{"compound": "pristine molybdenum (110) substrate", "system": "Cl atom (in Cl3OW; bonded to W, and to 3 Mo of the surface) of reacted WOCl4 (split into Cl3OW (on Mo) and Cl (on Mo)), coverage = 0.89/nm2", "method": "r²SCAN ΔSCF on r²SCAN+rVV10 geometries", "remark": "its lab check passed, but had no case like this; other products may be lower", "core-level Cl 2p3/2 binding energy (from the Fermi level, calibrated to one measured line) [eV]": 199.61}
{"compound": "pristine cobalt (0001) substrate", "system": "Cl atom (bonded to 3 Co of the surface; one of 4 alike) of reacted SnCl4 (split into Sn (on Co) and 4 × Cl (on Co)), coverage = 1.19/nm2", "method": "PBEsol ΔSCF on r²SCAN+rVV10 geometries", "remark": "its lab check passed, but had no case like this; other products may be lower", "core-level Cl 2p3/2 binding energy (from the Fermi level, calibrated to one measured line) [eV]": 198.70}